First-principles data

At the PBE+D3(BJ) level, a two-dimensional (2D) nanosheet of AsSbSe2Te [R3m] (1 layer) shows a ΔEf of -0.04 eV/atom.

At the DFT-PBE level, a neutral N-site vacancy (V_N) (site 2 of 8) in Ge3Si3N8 [Pm] (28-atom cell) shows a highest spin moment of any atom of 0.133 μ_B.

According to DFT-PBEsol, Si6C5Ge [Pmm2] has an electronic DOS in a window of about ±0.4 eV centered on the Fermi energy of 0.083 states/eV per atom.

At the DFT-PBE level, a neutral Te-site vacancy (V_Te) (next to 1 Te and 2 Zr) in a sheet of ZrTe5 (36-atom cell) (remark: doubtful: the k-points may have missed a band edge, or a crossing of bands) shows an IP of 4.64 eV.

At the DFT-PBEsol level, Si5Ge2C [P-42m] shows a bulk modulus of 104 GPa.

According to DFT-r2SCAN, InGa3O6 [R3] has a ΔEf of -1.99 eV/atom.

According to revTPSS, HfZrN2 [P4/mmm] has a volume of 11.8 Å³ per atom.

According to DFT-PBE, the (010) surface plane of TiVSi4 [Amm2] (5.2 Å film) has a work function Φ of 4.60 eV.